ZrSn₂S₆ [P3̄1m], 2D form, 3 layers | mTASK | electron affinity (EA): 5.36 eV
CdHg₅STe₅ [Cm], neutral tellurium antisite on the mercury site (site 5 of 5), 36-atom cell, from the pure elements | PET-MAD-S 1.6 (machine-learned potential) | defect formation enthalpy ΔHf: 1.77 eV
TiSnS₄ [P2₁/c] | GGA-PBEsol | atomic volume: 18.9 A^3/atom
Co2Ni2Cu3 [R-3m] | GGA-PBEsol | polycrystalline shear wave velocity: 3.016 km/s | θD^el: 455.1 K
ordered Ga₀.₂₅Al₀.₇₅N [I4̄2m], neutral hydrogen at an interstitial site, 40-atom cell, from the pure elements | r²SCAN+D3(BJ)-ATM | defect formation enthalpy ΔHf: 3.61 eV
NaLi₂InF₆ [R3], neutral lithium antisite on the sodium site, 40-atom cell | DD-r²SCANH | theoretical largest energy gap near the Fermi level: 11.48 eV | theoretical ε(lowest unoccupied) − ε(highest occupied): 11.48 eV
ordered CsCaP₀.₅Sb₀.₅ [P4mm] | HSE | atomic volume: 39.4 A^3/atom
SrP₂ [P2₁/c], (0 0 1) facet, 8.9 Å film | sX-LDA (remark: doubtful: the cells may differ in a second way, such as a distortion that only some of them made, so their differences needn't come from the stated change) | valence band maximum below the vacuum level: 3.85 eV
Sc6SiS5 [C2/m] | r²SCAN | shortest nearest-neighbor distance: 2.585 Å
YPd₂Sn₂ [P4/nmm], (1 0 0) facet, 6.6 Å film | GGA-PBEsol | surface energy: 1.12 J m-2
La6ZnIn5 [Cmmm], (010) surface, 16.4 Å film | GGA-PBEsol (remark: doubtful: the cells may differ in a second way, such as a distortion that only some of them made, so their differences needn't come from the stated change) | surface energy: 0.83 J m-2
HgZn₂S₂Se [P3m1], (112̄0) facet, 7.9 Å film | HSE | mean nearest-neighbor separation: 2.351 Å | slab thickness d between the centres of the outermost atoms: 6.696 Å | shortest nearest-neighbor distance: 2.287 Å
RhPd₈ [I4/mmm], (1 0 0) facet, 8.2 Å film | GGA-PBEsol | DOS near EF (about ±0.2 eV): 2.396 states/eV per atom
Y3O4Br [Cmcm], Cl substituting for Br, 1 in 4 | RS-DDH | theoretical largest energy gap near the Fermi level: 6.644 eV | theoretical ε(lowest unoccupied) − ε(highest occupied): 6.644 eV
Zr₂CuP [Amm2] | GGA-PBEsol | DOS near EF (about ±0.4 eV): 0.640 states/eV per atom
W2CrSe4Te2 [P3m1] | DD-r²SCANH (remark: not the ground state; doubtful) | theoretical largest energy gap near the Fermi level: 1.006 eV | theoretical ε(lowest unoccupied) − ε(highest occupied): 1.006 eV